DFT results

gaseous Hf(OMe)4(NHMe2), name: (dimethylamine)tetramethoxohafnium
functional: binary-encounter-Bethe (BEB) theory on Hartree-Fock orbitals with an ωB97M-V threshold
remark: not checked against measurements; Hartree-Fock's electronic state may differ from DFT's
total electron-impact ionization cross section at 70 eV: 29.5 Å²
total electron-impact ionization cross section at 100 eV: 29.4 Å²
total electron-impact ionization cross section at 200 eV: 24.2 Å²
total electron-impact ionization cross section at 500 eV: 14.6 Å²
total electron-impact ionization cross section at 1000 eV: 8.92 Å²

gaseous NiBr, name: nickel monobromide
functional: binary-encounter-Bethe (BEB) theory on Hartree-Fock orbitals with an ωB97M-V threshold
remark: not checked against measurements; Hartree-Fock's electronic state may differ from DFT's
total electron-impact ionization cross section at 70 eV: 7.90 Å²
total electron-impact ionization cross section at 100 eV: 7.70 Å²
total electron-impact ionization cross section at 200 eV: 6.38 Å²
total electron-impact ionization cross section at 500 eV: 4.04 Å²
total electron-impact ionization cross section at 1000 eV: 2.56 Å²

gaseous ZnCl(dmae), name: chloro(2-dimethylaminoethoxo)zinc
functional: binary-encounter-Bethe (BEB) theory on Hartree-Fock orbitals with an ωB97M-V threshold
remark: not checked against measurements
total electron-impact ionization cross section at 70 eV: 18.6 Å²
total electron-impact ionization cross section at 100 eV: 18.6 Å²
total electron-impact ionization cross section at 200 eV: 15.4 Å²
total electron-impact ionization cross section at 500 eV: 9.52 Å²
total electron-impact ionization cross section at 1000 eV: 5.93 Å²

gaseous SnMe3(SiMe3), name: trimethyl(trimethylsilyl)tin
functional: binary-encounter-Bethe (BEB) theory on Hartree-Fock orbitals with an ωB97M-V threshold
remark: not checked against measurements
total electron-impact ionization cross section at 70 eV: 25.1 Å²
total electron-impact ionization cross section at 100 eV: 24.0 Å²
total electron-impact ionization cross section at 200 eV: 18.4 Å²
total electron-impact ionization cross section at 500 eV: 10.5 Å²
total electron-impact ionization cross section at 1000 eV: 6.30 Å²

gaseous Y(SH)3, name: tris(sulfanyl)yttrium
functional: binary-encounter-Bethe (BEB) theory on Hartree-Fock orbitals with an ωB97M-V threshold
remark: not checked against measurements; Hartree-Fock's electronic state may differ from DFT's
total electron-impact ionization cross section at 70 eV: 16.1 Å²
total electron-impact ionization cross section at 100 eV: 15.1 Å²
total electron-impact ionization cross section at 200 eV: 11.3 Å²
total electron-impact ionization cross section at 500 eV: 6.34 Å²
total electron-impact ionization cross section at 1000 eV: 3.77 Å²

gaseous CFBrI, name: bromofluoroiodomethyl radical
functional: binary-encounter-Bethe (BEB) theory on Hartree-Fock orbitals with an ωB97M-V threshold
remark: not checked against measurements
total electron-impact ionization cross section at 70 eV: 11.0 Å²
total electron-impact ionization cross section at 100 eV: 10.5 Å²
total electron-impact ionization cross section at 200 eV: 8.17 Å²
total electron-impact ionization cross section at 500 eV: 4.74 Å²
total electron-impact ionization cross section at 1000 eV: 2.86 Å²

gaseous Ru(CO)3(PF3), name: tricarbonyl(trifluorophosphine)ruthenium
functional: binary-encounter-Bethe (BEB) theory on Hartree-Fock orbitals with an ωB97M-V threshold
remark: not checked against measurements; Hartree-Fock's electronic state may differ from DFT's
total electron-impact ionization cross section at 70 eV: 16.6 Å²
total electron-impact ionization cross section at 100 eV: 17.3 Å²
total electron-impact ionization cross section at 200 eV: 15.2 Å²
total electron-impact ionization cross section at 500 eV: 9.72 Å²
total electron-impact ionization cross section at 1000 eV: 6.10 Å²

gaseous La(SH)3, name: tris(sulfanyl)lanthanum
functional: binary-encounter-Bethe (BEB) theory on Hartree-Fock orbitals with an ωB97M-V threshold
remark: not checked against measurements; Hartree-Fock's electronic state may differ from DFT's
total electron-impact ionization cross section at 70 eV: 17.3 Å²
total electron-impact ionization cross section at 100 eV: 16.1 Å²
total electron-impact ionization cross section at 200 eV: 12.0 Å²
total electron-impact ionization cross section at 500 eV: 6.72 Å²
total electron-impact ionization cross section at 1000 eV: 3.99 Å²

gaseous HfFCl, name: chlorofluorohafnium
functional: binary-encounter-Bethe (BEB) theory on Hartree-Fock orbitals with an ωB97M-V threshold
remark: not checked against measurements; Hartree-Fock's electronic state may differ from DFT's
total electron-impact ionization cross section at 70 eV: 8.50 Å²
total electron-impact ionization cross section at 100 eV: 8.24 Å²
total electron-impact ionization cross section at 200 eV: 6.57 Å²
total electron-impact ionization cross section at 500 eV: 3.92 Å²
total electron-impact ionization cross section at 1000 eV: 2.39 Å²

gaseous Co(CO)(NO)(PF3), name: carbonyl(nitrosyl)(trifluorophosphine)cobalt
functional: binary-encounter-Bethe (BEB) theory on Hartree-Fock orbitals with an ωB97M-V threshold
remark: not checked against measurements; its ionization threshold is unsure; Hartree-Fock's electronic state may differ from DFT's; spin-contaminated
total electron-impact ionization cross section at 70 eV: 11.6 Å²
total electron-impact ionization cross section at 100 eV: 12.5 Å²
total electron-impact ionization cross section at 200 eV: 11.6 Å²
total electron-impact ionization cross section at 500 eV: 7.79 Å²
total electron-impact ionization cross section at 1000 eV: 5.00 Å²

gaseous SeMe(NCO), name: (isocyanato)(methyl)selenium
functional: binary-encounter-Bethe (BEB) theory on Hartree-Fock orbitals with an ωB97M-V threshold
remark: not checked against measurements
total electron-impact ionization cross section at 70 eV: 10.7 Å²
total electron-impact ionization cross section at 100 eV: 10.5 Å²
total electron-impact ionization cross section at 200 eV: 8.43 Å²
total electron-impact ionization cross section at 500 eV: 5.00 Å²
total electron-impact ionization cross section at 1000 eV: 3.05 Å²

gaseous InMe2(SiH3), name: dimethyl(silyl)indium
functional: binary-encounter-Bethe (BEB) theory on Hartree-Fock orbitals with an ωB97M-V threshold
remark: not checked against measurements
total electron-impact ionization cross section at 70 eV: 14.7 Å²
total electron-impact ionization cross section at 100 eV: 14.1 Å²
total electron-impact ionization cross section at 200 eV: 11.0 Å²
total electron-impact ionization cross section at 500 eV: 6.45 Å²
total electron-impact ionization cross section at 1000 eV: 3.92 Å²

gaseous Ge(vinyl)2, name: divinylgermanium
functional: binary-encounter-Bethe (BEB) theory on Hartree-Fock orbitals with an ωB97M-V threshold
remark: not checked against measurements
total electron-impact ionization cross section at 70 eV: 13.6 Å²
total electron-impact ionization cross section at 100 eV: 12.9 Å²
total electron-impact ionization cross section at 200 eV: 9.85 Å²
total electron-impact ionization cross section at 500 eV: 5.62 Å²
total electron-impact ionization cross section at 1000 eV: 3.37 Å²

gaseous CrH2, name: chromium dihydride
functional: binary-encounter-Bethe (BEB) theory on Hartree-Fock orbitals with an ωB97M-V threshold
remark: not checked against measurements; its ionization threshold is unsure; Hartree-Fock's electronic state may differ from DFT's
total electron-impact ionization cross section at 70 eV: 5.29 Å²
total electron-impact ionization cross section at 100 eV: 5.03 Å²
total electron-impact ionization cross section at 200 eV: 3.99 Å²
total electron-impact ionization cross section at 500 eV: 2.42 Å²
total electron-impact ionization cross section at 1000 eV: 1.49 Å²

gaseous Ti(NHMe)4, name: tetrakis(methylamido)titanium
functional: binary-encounter-Bethe (BEB) theory on Hartree-Fock orbitals with an ωB97M-V threshold
remark: not checked against measurements; Hartree-Fock's electronic state may differ from DFT's
total electron-impact ionization cross section at 70 eV: 24.9 Å²
total electron-impact ionization cross section at 100 eV: 24.4 Å²
total electron-impact ionization cross section at 200 eV: 19.6 Å²
total electron-impact ionization cross section at 500 eV: 11.6 Å²
total electron-impact ionization cross section at 1000 eV: 7.05 Å²

gaseous EtNH2, name: ethylamine
functional: binary-encounter-Bethe (BEB) theory on Hartree-Fock orbitals with an ωB97M-V threshold
remark: not checked against measurements
total electron-impact ionization cross section at 70 eV: 8.13 Å²
total electron-impact ionization cross section at 100 eV: 7.99 Å²
total electron-impact ionization cross section at 200 eV: 6.40 Å²
total electron-impact ionization cross section at 500 eV: 3.77 Å²
total electron-impact ionization cross section at 1000 eV: 2.29 Å²

gaseous CuCl(py), name: chloro(pyridine)copper
functional: binary-encounter-Bethe (BEB) theory on Hartree-Fock orbitals with an ωB97M-V threshold
remark: not checked against measurements; its ionization threshold is unsure; Hartree-Fock's electronic state may differ from DFT's
total electron-impact ionization cross section at 70 eV: 17.4 Å²
total electron-impact ionization cross section at 100 eV: 17.4 Å²
total electron-impact ionization cross section at 200 eV: 14.7 Å²
total electron-impact ionization cross section at 500 eV: 9.19 Å²
total electron-impact ionization cross section at 1000 eV: 5.76 Å²

gaseous WH2F, name: fluorodihydridotungsten
functional: binary-encounter-Bethe (BEB) theory on Hartree-Fock orbitals with an ωB97M-V threshold
remark: not checked against measurements; Hartree-Fock's electronic state may differ from DFT's
total electron-impact ionization cross section at 70 eV: 6.75 Å²
total electron-impact ionization cross section at 100 eV: 6.65 Å²
total electron-impact ionization cross section at 200 eV: 5.45 Å²
total electron-impact ionization cross section at 500 eV: 3.32 Å²
total electron-impact ionization cross section at 1000 eV: 2.04 Å²

gaseous nBuSH, name: 1-butanethiol
functional: binary-encounter-Bethe (BEB) theory on Hartree-Fock orbitals with an ωB97M-V threshold
remark: not checked against measurements
total electron-impact ionization cross section at 70 eV: 14.6 Å²
total electron-impact ionization cross section at 100 eV: 14.1 Å²
total electron-impact ionization cross section at 200 eV: 11.0 Å²
total electron-impact ionization cross section at 500 eV: 6.34 Å²
total electron-impact ionization cross section at 1000 eV: 3.81 Å²

gaseous ZnEt(NH2), name: amido(ethyl)zinc
functional: binary-encounter-Bethe (BEB) theory on Hartree-Fock orbitals with an ωB97M-V threshold
remark: not checked against measurements
total electron-impact ionization cross section at 70 eV: 11.1 Å²
total electron-impact ionization cross section at 100 eV: 11.0 Å²
total electron-impact ionization cross section at 200 eV: 9.07 Å²
total electron-impact ionization cross section at 500 eV: 5.64 Å²
total electron-impact ionization cross section at 1000 eV: 3.54 Å²

gaseous ZrCl3(NHMe), name: trichloro(methylamido)zirconium
functional: binary-encounter-Bethe (BEB) theory on Hartree-Fock orbitals with an ωB97M-V threshold
remark: not checked against measurements; Hartree-Fock's electronic state may differ from DFT's
total electron-impact ionization cross section at 70 eV: 17.5 Å²
total electron-impact ionization cross section at 100 eV: 17.0 Å²
total electron-impact ionization cross section at 200 eV: 13.5 Å²
total electron-impact ionization cross section at 500 eV: 7.86 Å²
total electron-impact ionization cross section at 1000 eV: 4.75 Å²

gaseous As(OH), name: hydroxoarsenic
functional: binary-encounter-Bethe (BEB) theory on Hartree-Fock orbitals with an ωB97M-V threshold
remark: not checked against measurements
total electron-impact ionization cross section at 70 eV: 5.56 Å²
total electron-impact ionization cross section at 100 eV: 5.33 Å²
total electron-impact ionization cross section at 200 eV: 4.17 Å²
total electron-impact ionization cross section at 500 eV: 2.43 Å²
total electron-impact ionization cross section at 1000 eV: 1.47 Å²

gaseous MgCp(SMe), name: (cyclopentadienyl)(methanethiolato)magnesium
functional: binary-encounter-Bethe (BEB) theory on Hartree-Fock orbitals with an ωB97M-V threshold
remark: not checked against measurements
total electron-impact ionization cross section at 70 eV: 20.2 Å²
total electron-impact ionization cross section at 100 eV: 19.2 Å²
total electron-impact ionization cross section at 200 eV: 14.7 Å²
total electron-impact ionization cross section at 500 eV: 8.44 Å²
total electron-impact ionization cross section at 1000 eV: 5.06 Å²

gaseous InBrI, name: bromoiodoindium
functional: binary-encounter-Bethe (BEB) theory on Hartree-Fock orbitals with an ωB97M-V threshold
remark: not checked against measurements
total electron-impact ionization cross section at 70 eV: 13.0 Å²
total electron-impact ionization cross section at 100 eV: 12.1 Å²
total electron-impact ionization cross section at 200 eV: 9.18 Å²
total electron-impact ionization cross section at 500 eV: 5.29 Å²
total electron-impact ionization cross section at 1000 eV: 3.20 Å²

gaseous AlMe3(PH3), name: trimethyl(phosphine)aluminium
functional: binary-encounter-Bethe (BEB) theory on Hartree-Fock orbitals with an ωB97M-V threshold
remark: not checked against measurements
total electron-impact ionization cross section at 70 eV: 17.5 Å²
total electron-impact ionization cross section at 100 eV: 16.5 Å²
total electron-impact ionization cross section at 200 eV: 12.5 Å²
total electron-impact ionization cross section at 500 eV: 7.10 Å²
total electron-impact ionization cross section at 1000 eV: 4.24 Å²

gaseous Ta(O)H2, name: dihydridooxotantalum
functional: binary-encounter-Bethe (BEB) theory on Hartree-Fock orbitals with an ωB97M-V threshold
remark: not checked against measurements; Hartree-Fock's electronic state may differ from DFT's
total electron-impact ionization cross section at 70 eV: 6.83 Å²
total electron-impact ionization cross section at 100 eV: 6.66 Å²
total electron-impact ionization cross section at 200 eV: 5.36 Å²
total electron-impact ionization cross section at 500 eV: 3.20 Å²
total electron-impact ionization cross section at 1000 eV: 1.96 Å²

gaseous FeBr(CO)4, name: bromotetracarbonyliron
functional: binary-encounter-Bethe (BEB) theory on Hartree-Fock orbitals with an ωB97M-V threshold
remark: not checked against measurements; Hartree-Fock's electronic state may differ from DFT's
total electron-impact ionization cross section at 70 eV: 15.6 Å²
total electron-impact ionization cross section at 100 eV: 16.0 Å²
total electron-impact ionization cross section at 200 eV: 13.8 Å²
total electron-impact ionization cross section at 500 eV: 8.69 Å²
total electron-impact ionization cross section at 1000 eV: 5.45 Å²

gaseous SiFCl2, name: dichlorofluorosilyl radical
functional: binary-encounter-Bethe (BEB) theory on Hartree-Fock orbitals with an ωB97M-V threshold
remark: not checked against measurements
total electron-impact ionization cross section at 70 eV: 9.23 Å²
total electron-impact ionization cross section at 100 eV: 9.05 Å²
total electron-impact ionization cross section at 200 eV: 7.25 Å²
total electron-impact ionization cross section at 500 eV: 4.29 Å²
total electron-impact ionization cross section at 1000 eV: 2.61 Å²

gaseous Al(OEt), name: ethoxoaluminium
functional: binary-encounter-Bethe (BEB) theory on Hartree-Fock orbitals with an ωB97M-V threshold
remark: not checked against measurements
total electron-impact ionization cross section at 70 eV: 9.99 Å²
total electron-impact ionization cross section at 100 eV: 9.60 Å²
total electron-impact ionization cross section at 200 eV: 7.52 Å²
total electron-impact ionization cross section at 500 eV: 4.38 Å²
total electron-impact ionization cross section at 1000 eV: 2.65 Å²

gaseous FeI(CO)2, name: dicarbonyliodoiron
functional: binary-encounter-Bethe (BEB) theory on Hartree-Fock orbitals with an ωB97M-V threshold
remark: not checked against measurements; Hartree-Fock's electronic state may differ from DFT's
total electron-impact ionization cross section at 70 eV: 12.9 Å²
total electron-impact ionization cross section at 100 eV: 12.6 Å²
total electron-impact ionization cross section at 200 eV: 10.3 Å²
total electron-impact ionization cross section at 500 eV: 6.33 Å²
total electron-impact ionization cross section at 1000 eV: 3.93 Å²

gaseous SnMe3(OiPr), name: isopropoxotrimethyltin
functional: binary-encounter-Bethe (BEB) theory on Hartree-Fock orbitals with an ωB97M-V threshold
remark: not checked against measurements
total electron-impact ionization cross section at 70 eV: 21.9 Å²
total electron-impact ionization cross section at 100 eV: 21.4 Å²
total electron-impact ionization cross section at 200 eV: 16.9 Å²
total electron-impact ionization cross section at 500 eV: 9.87 Å²
total electron-impact ionization cross section at 1000 eV: 5.97 Å²

gaseous GeMe3(OAc), name: (acetato)trimethylgermane
functional: binary-encounter-Bethe (BEB) theory on Hartree-Fock orbitals with an ωB97M-V threshold
remark: not checked against measurements
total electron-impact ionization cross section at 70 eV: 18.9 Å²
total electron-impact ionization cross section at 100 eV: 18.6 Å²
total electron-impact ionization cross section at 200 eV: 15.0 Å²
total electron-impact ionization cross section at 500 eV: 8.88 Å²
total electron-impact ionization cross section at 1000 eV: 5.40 Å²